First-principles data

SnZnCu$_2$S$_4$ (No. 121), Cd$_{\mathrm{Zn}}$, 1 in every 4 substituted by DFT (PBEsol) -> calculated gap between the highest occupied and lowest unoccupied levels 0.000 eV